Q: What does DFT-HSE06 give for interstitial O in a stack of monoclinic HfO2(001) between TiN(111) electrodes (0.9 Å from the electrode's outer plane at interface 1, 6.3×10¹³ per cm²) (remark: one site in one model)?
A: The electrons donated by the defect to the electrode (Bader) is -0.86 and the oxygen Bader charge is -1.38 e.